With PBEsol, we obtain for the (100) face of cobalt silicide Co3Si (Pmmn, no. 59) (7.9 Å thick film) a surface formation energy of 2.2 J m⁻². With PBEsol, we obtain for the (100) ZnSrOTe surface (Cmc21, no. 36) (10.6 Å thick film) a surface formation energy of 0.5 J m⁻². Calculations on the (10-11) face of Ta-Mo compound Ta2Mo5 (R-3m, no. 166) (11.4 Å thick film) with EAM (force field) yield a surface formation energy of 2.8 J m⁻². With r2SCAN, we obtain for the (110) face of Sc-Zr-Co compound ScZr2Co (Pnma, no. 62) (7.6 Å thick film) a surface formation energy of 1.7 J m⁻². With r2SCAN, we obtain for the (10-10) face of rubidium manganese mercury chloride Rb2MnHgCl6 (R-3, no. 148) (8.4 Å thick film) (remark: not the ground state) a surface formation energy of 0.1 J m⁻². With SevenNet-l3i5 (machine-learned potential), we obtain for the (11-20) surface of Ru5Ni3 (P3m1) (6.6 Å film) a surface formation energy of 2.6 J m⁻². With PBEsol, we obtain for the (110) face of calcium yttrium sulfide CaYS2 (P4/mmm, no. 123) (5.5 Å thick film) a surface formation energy of 0.6 J m⁻². With HSE03, we obtain for the (001) face of yttrium scandium telluride YSc2Te4 (C2/m, no. 12) (19.2 Å thick film) (remark: doubtful: it includes the strain energy of another functional's geometry) a surface formation energy of 0.9 J m⁻². Calculations on the (001) face of indium gallium aluminum oxide InGaAl2O6 (C2/c, no. 15) (5.2 Å thick film) with SevenNet-l3i5+D3(BJ) (machine-learned potential) yield a surface formation energy of 1.2 J m⁻². With MEAM (force field), we obtain for the (100) face of Fe-Al compound Fe3Al4 (I4/mmm, no. 139) (7.4 Å thick film) a surface formation energy of 1.7 J m⁻². With r2SCAN, we obtain for the (001) surface of Sr2SiO4 (Fddd) (6.4 Å film) a surface formation energy of 0.8 J m⁻². Calculations on the (10-11) face of Sr-La compound SrLa2 (P-3m1, no. 164) (15.5 Å thick film) with vdW-DF-C09 yield a surface formation energy of 1.0 J m⁻². Calculations on the (11-20) surface of Ba2MgAu (R3m) (9.5 Å film) with vdW-DF-C09 (remark: doubtful: it includes the strain energy of another functional's geometry) yield a surface formation energy of 0.7 J m⁻². With r2SCAN+SOC, we obtain for the (100) face of Ta-W-Mo compound TaW4Mo4 (I4/mmm, no. 139) (14.2 Å thick film) (remark: doubtful: it includes the strain energy of another functional's geometry) a surface formation energy of 3.9 J m⁻². Calculations on the (11-20) HgGeSe surface (P3m1, no. 156) (9.8 Å thick film) with PBEsol yield a surface formation energy of 0.2 J m⁻². Calculations on the (101) face of beryllium silver iodide BeAg2I4 (I-42m, no. 121) (16.7 Å thick film) with PBEsol yield a surface formation energy of 0.1 J m⁻². Calculations on the (001) surface of RbHgBr3 (C2/m) (10.2 Å film) with HSE12s (remark: doubtful: it includes the strain energy of another functional's geometry) yield a surface formation energy of 0.1 J m⁻². Calculations on the (111) face of Rh-Sn compound RhSn2 (Fm-3m, no. 225) (10.9 Å thick film) with r2SCAN+SOC (remark: doubtful: it includes the strain energy of another functional's geometry) yield a surface formation energy of 0.8 J m⁻². With r2SCAN, we obtain for the (10-10) surface of kotulskite (PdTe) (P63/mmc) (10.8 Å film) a surface formation energy of 0.5 J m⁻². Calculations on the (010) face of zirconium cobalt silicide Zr2CoSi2 (C2/m, no. 12) (7.7 Å thick film) with HSE12s (remark: doubtful: it includes the strain energy of another functional's geometry) yield a surface formation energy of 2.7 J m⁻². With MACE-MPA-0 (machine-learned potential), we obtain for the (100) Zn5S2SeTe2 surface (I-4m2, no. 119) (6.1 Å thick film) a surface formation energy of 0.3 J m⁻². With AM05, we obtain for the (010) face of Ca-Pd-Sn compound Ca3Pd2Sn3 (C2/m, no. 12) (4.6 Å thick film) (remark: doubtful: it includes the strain energy of another functional's geometry) a surface formation energy of 1.1 J m⁻². With HSE06, we obtain for the (100) surface of Ag2Al2SSe3 (C2) (5.4 Å film) a surface formation energy of 0.8 J m⁻². Calculations on the (100) lanthanum titanium trioxide surface (C2/m, no. 12) (13.1 Å thick film) with PBEsol yield a surface formation energy of 0.5 J m⁻².